Calculated properties

Crystal  Space group  System  Theory  Result
CdIrF6  R-3  on the lattice of HgIrF6  SevenNet-0 (machine-learned potential)  shear modulus (Hill average) 10.66 GPa; Young's modulus (Hill average) 24.81 GPa; elastic constant C11 20.30 GPa; elastic constant C12 -1.31 GPa; elastic constant C13 15.60 GPa; elastic constant C33 48.37 GPa
TiNbO<sub>4</sub>  No. 12  -  SevenNet-0 (machine-learned potential)  shear modulus (Hill average) 35.77 GPa; Young's modulus (Hill average) 98.92 GPa; Poisson's ratio (Hill average) 0.383; longitudinal speed of sound in a polycrystal 6.633 km/s; transverse speed of sound in a polycrystal 2.892 km/s; elastic Debye temperature 410.9 K
RuNi4  Immm  -  PET-OMat-S (machine-learned potential)  shear modulus (Hill average) 95.29 GPa; Young's modulus (Hill average) 249.0 GPa; Poisson's ratio (Hill average) 0.306; longitudinal speed of sound in a polycrystal 5.910 km/s; transverse speed of sound in a polycrystal 3.123 km/s; elastic Debye temperature 461.6 K
Ba2UCdO6  Fm-3m  -  MACE-MPA-0 (machine-learned potential)  shear modulus (Hill average) 41.85 GPa; Young's modulus (Hill average) 110.1 GPa; Poisson's ratio (Hill average) 0.316; longitudinal speed of sound in a polycrystal 4.670 km/s; transverse speed of sound in a polycrystal 2.423 km/s; elastic Debye temperature 315.3 K